According to optB88-vdW, the RuNbO₄ (100) surface (space group Cmmm, no. 65) (thickness t = 13.0 Å) has an electron work function of 5.12 eV.

At the PBE level, a (001)-oriented film of Pd (palladium) (~14 Å thick, outermost Pd replaced by Rh) shows an electron work function of 5.18 eV.